{"compound": "Cs2NaAlCl6", "space_group": "Fm-3m, no. 225", "method": "PBE", "calculated energy gap [eV]": 4.2}